DFT results

GGA-PBE gives a Te-for-Se substitution in Sn2HfS5Se (space group P3m1, no. 156) (1 in 4) (remark: doubtful: it includes the strain energy of another functional's geometry) a substitution energy of 0.70 eV.
PET-OMAD-S (machine-learned potential) gives an Al-for-Zn substitution in L12 Zn3Nb (1 in 24) a substitution energy of -0.55 eV.
GGA-PBEsol predicts that a La-for-Ba substitution in EuGe2-type BaSi2 (1 in 9) has a substitution energy of -0.23 eV.
MACE-MPA-0 (machine-learned potential) predicts that an Ag-for-Pt substitution (site 2 of 4) in TiPtSi2 (titanium platinum silicide) (space group Pm, no. 6) (1 in 8) has a substitution energy of 1.74 eV.
MS2 predicts that a Te-for-Sb substitution in ordered In0.5Al0.5Sb (space group P-4m2, no. 115) (1 in 16) (remark: doubtful: it includes the strain energy of another functional's geometry) has a substitution energy of 0.21 eV.
GGA-PBE gives a Ta-for-Nb substitution in TiNbC (titanium niobium carbide) (space group P3m1, no. 156) (1 in 9) a substitution energy of -0.11 eV.
PBE+D3(BJ) gives a Pb-for-In substitution (site 1 of 2) in GaInPSb (space group Pm, no. 6) (1 in 8) (remark: doubtful: it includes the strain energy of another functional's geometry) a substitution energy of 0.93 eV.
PET-OMat-S (machine-learned potential) predicts that an In-for-Cd substitution in HgCdSeTe (space group R3m, no. 160) (1 in 7) has a substitution energy of 0.30 eV.
GGA-PBE gives a F-for-O substitution (site 1 of 2) in ZrHfSi2O8 (space group I-4, no. 82) (1 in 16) a substitution energy of 2.09 eV.
PBE+D3 predicts that a Se-for-Cl substitution (site 3 of 3) in ordered CuCl0.75Br0.25 (space group P3m1, no. 156) (1 in 12) (remark: doubtful: it includes the strain energy of another functional's geometry) has a substitution energy of 0.56 eV.
MS2 gives Pb substituting for Ti (next to 6 Si, 2 Ti and 4 W) in Ti2WMoSi4 (space group Pmm2) (1 in 8) (remark: doubtful: it includes the strain energy of another functional's geometry) a substitution energy of 4.74 eV.
vdW-DF2 gives Sn substituting for As (site 2 of 2) in Al4PAs3 (space group Amm2) (1 in 12) (remark: doubtful: it includes the strain energy of another functional's geometry) a substitution energy of 2.67 eV.
GGA-PBEsol gives a Ga-for-Al substitution (11-fold site) in Pt-Al compound Pt2Al3 (space group P-3m1, no. 164) (1 in 18) a substitution energy of 0.61 eV.
r²SCAN+D3(BJ) gives a Zr-for-Ti substitution in 1T-TiSe2 (1 in 9) a substitution energy of -0.60 eV.
MACE-MPA-0 (machine-learned potential) predicts that Al substituting for Ni in CoPt2NiSi4 (space group Pm) (1 in 4) has a substitution energy of 1.60 eV.
GGA-PBEsol gives a Sn-for-Ga substitution (site 2 of 2) in NbGa2SbO8 (space group Cm, no. 8) (1 in 8) a substitution energy of 1.55 eV.